Computed values

Task: estimate the transition-state theory on optB88-vdW//r²SCAN+rVV10 result for WF6 adsorbed on a full inhibitor layer of acetic acid (bound by AcOH + NH2* → C2H3O2* + NH3; 4.3 per nm²), less one molecule per cell, on a-Si3N4 with an areal density of 4.3 per nm² for NH2 and 4.3 per nm² for NH (1.16 nm² surface unit cell, gas-phase pressure of 10 Pa) (remark: not checked against measurements; one patch of a glass that a learned potential made; the slab has a lower form; with estimated vibrations).
Answer: log10 of the equilibrium fractional coverage by the intact molecule, ignoring reactions (400 °C) -8.0

Task: estimate the transition-state theory on optB88-vdW//r²SCAN+rVV10 result for tetrakis(dimethylamido)molybdenum adsorbed on a full inhibitor layer of aniline (bound by aniline + OH* → C6H6N* + H2O; 4.5 per nm²) on a-Al2O3 with a surface OH coverage of 7.2 per nm² (1.11 nm² surface unit cell, gas-phase pressure of 10 Pa) (remark: not checked against measurements; one patch of a glass that a learned potential made; the slab has a lower form; with estimated vibrations).
Answer: log10 of the equilibrium fractional coverage by the intact molecule, ignoring reactions (250 °C) -7.2

Q: What does transition-state theory on HSE06-D3(BJ)//r²SCAN+rVV10 give for butanethiol adsorbed on amorphous TiO2 with 4.1 OH per nm² (1.46 nm² cell, gas at 10 Pa) (remark: not checked against measurements; one patch of a glass that a learned potential made)?
A: The log10 of the equilibrium fractional coverage by the intact molecule, ignoring reactions (250 °C) is -2.2.

Task: estimate the transition-state theory on optB88-vdW//r²SCAN+rVV10 result for tricarbonyl(trimethylenemethane)ruthenium adsorbed on a full inhibitor layer of methanethiol (bound by MeSH → CH3S* + ½ H2; 6.3 per nm²) on clean Ru(0001) surface (1.57 nm² surface unit cell, gas-phase pressure of 10 Pa) (remark: not checked against measurements; with estimated vibrations).
Answer: log10 of the equilibrium fractional coverage by the intact molecule, ignoring reactions (250 °C) -10.6